Simulation summary

Formula, System, Method, Result
ZnO, silver–hydrogen complex (Ag_Zn–Hᵢ), HSE06, (+1/0) defect level above the top of the valence band 0.59 eV; (+1/0) defect level below the bottom of the conduction band 1.94 eV
zircon-type YPO₄, "yttrium self-interstitial (Yᵢ), at the defect's most favorable μ limit", r²SCAN with HSE06 band edges, "defect formation energy ΔHD,q (q = -3, EF = EV) 25.89 eV"